Calculated properties

MgPt$_2$In (P4/mmm), Zn replacing In, 1 in every 8 substituted
functional: HSE06
substitution energy E$_{sub}$: -0.24 eV

Cs$_2$KInCl$_6$ (Fm$\bar{3}$m), Hg replacing In, 1 in every 4 substituted
functional: r²SCAN
substitution energy E$_{sub}$: 4.31 eV

Mg$_4$In$_3$ (P6$_3$/m), Cu replacing Mg (next to 9 In and 3 Mg), 1 in every 16 substituted
functional: r2SCAN+SOC
remark: doubtful: it includes the strain energy of another functional's geometry
substitution energy E$_{sub}$: 0.64 eV

Cd2Hg3Zn2Te7 (P1), Au substituting for Hg (site 3 of 3), 1 in 6
functional: PBEsol
substitution energy E$_{sub}$: 0.70 eV

KAuSe (Cmcm), Mg substituting for Au, 1 in 8
functional: HSE06
remark: doubtful: it includes the strain energy of another functional's geometry
substitution energy E$_{sub}$: 0.43 eV

ScHfTi2Sb2 (I4mm), Mo substituting for Ti, 1 in 10
functional: SevenNet-l3i5 (machine-learned potential)
substitution energy E$_{sub}$: 0.63 eV

Heusler MgNi$_2$In, Sn replacing Mg, 1 in every 8 substituted
functional: PET-MAD-S 1.6 (machine-learned potential)
substitution energy E$_{sub}$: 0.40 eV

L21 TiCo$_2$Al, Mn replacing Ti, 1 in every 8 substituted
functional: MACE-MPA-0 (machine-learned potential)
substitution energy E$_{sub}$: 1.01 eV

ordered PtS$_{0.4}$Se$_{0.6}$Te (P3m1), Bi replacing Te (site 4 of 5), 1 in every 15 substituted
functional: HSE06+D3(BJ)
substitution energy E$_{sub}$: 0.00 eV

ordered LaPd$_2$Sn$_{1.5}$Ge$_{0.5}$ (C222), Mg replacing Sn (4-fold site), 1 in every 9 substituted
functional: r²SCAN
substitution energy E$_{sub}$: 0.08 eV

Rb2TeO2F4 (I4/m), Ba substituting for Rb, 1 in 8
functional: MACE-MPA-0 (machine-learned potential)
substitution energy E$_{sub}$: -2.90 eV

Hf$_3$Rh$_2$In$_3$ (P31m), Zn replacing In, 1 in every 18 substituted
functional: r2SCAN+SOC
remark: doubtful: it includes the strain energy of another functional's geometry
substitution energy E$_{sub}$: 0.31 eV